Task: estimate the LAK on r2SCAN geometries result for a Ga atom (neighbours O at 1.78, 1.85 and 1.89 Å; nearest metal Ga at 3.00 Å; 1.9 Å from the defect) with the most spin in its sphere at an O vacancy (charge +1; the missing O was bonded to 1 In, 1 Ga and 2 Zn; nearest metals Ga at 1.9 Å, Zn at 2.2 Å, Zn at 2.3 Å, In at 2.5 Å and Zn at 3.3 Å) in a-InGaZnO$_4$ (remark: not checked against measurements; a learned potential made the glass; it may ionize in a larger cell; the isotropic part lacks core polarization; this form is never the stable one in HSE06).
Answer: ⁶⁹Ga Fermi-contact hyperfine constant 1690 MHz, ⁶⁹Ga hyperfine tensor eigenvalue closest to zero 1625 MHz, ⁶⁹Ga hyperfine coupling A$_{yy}$ (intermediate-magnitude principal value) 1627 MHz and largest-magnitude principal value of the ⁶⁹Ga hyperfine tensor 1819 MHz